compound; symmetry; theory; span between the two doping limits [eV]
FeSi-type RuGe; -; derived from HSE06, and from the study of doping limits (r2SCAN, against HSE06's band edges); 1.85
zinc blende AlP; F-43m, cubic; derived from HSE06, and from the study of doping limits (r2SCAN+rVV10, against HSE06's band edges); 3.37
monoclinic YWN3; C2/c, monoclinic; derived from HSE06, and from the study of doping limits (r2SCAN, against HSE06's band edges); 2.18
orthorhombic ZnGeAsP; I212121, orthorhombic; derived from HSE06, and from the study of doping limits (r2SCAN+rVV10, against HSE06's band edges); 1.47
monoclinic BaSb2S4; P21/c, monoclinic; derived from HSE06, and from the study of doping limits (r2SCAN+rVV10, against HSE06's band edges); 1.39
cubic ordered Mg0.25Cd0.75Se; P-43m, cubic; derived from HSE06, and from the study of doping limits (r2SCAN+rVV10, against HSE06's band edges); 2.59
tetragonal ordered Cd0.5Zn0.5GeAs2; I-4, tetragonal; derived from HSE06, and from the study of doping limits (r2SCAN, against HSE06's band edges); 1.06
rhombohedral CdInPSe; R3m, rhombohedral; derived from HSE06, and from the study of doping limits (r2SCAN, against HSE06's band edges); 1.33
monoclinic SbAs3Te6; P21/m, monoclinic; derived from HSE06, and from the study of doping limits (r2SCAN+rVV10, against HSE06's band edges); 0.48
InGa3As4; P-43m; derived from HSE06, and from the study of doping limits (r2SCAN+rVV10, against HSE06's band edges); 2.28
Cu2HgGeSe2S2; C2; derived from HSE06, and from the study of doping limits (r2SCAN, against HSE06's band edges); 0.61
monoclinic CuMg2InSe4; Cm, monoclinic; derived from HSE06, and from the study of doping limits (r2SCAN, against HSE06's band edges); 0.86
orthorhombic BaSiN2; Cmce, orthorhombic; derived from HSE06, and from the study of doping limits (r2SCAN, against HSE06's band edges); 3.38
trigonal ordered CdSe0.8S0.2; P3m1, trigonal; derived from HSE06, and from the study of doping limits (r2SCAN, against HSE06's band edges); 2.67
perovskite CaSnO3; -; derived from HSE06, and from the study of doping limits (r2SCAN, against HSE06's band edges); 3.03
monoclinic MgCd2Te3; Cc, monoclinic; derived from HSE06, and from the study of doping limits (r2SCAN+rVV10, against HSE06's band edges); 2.09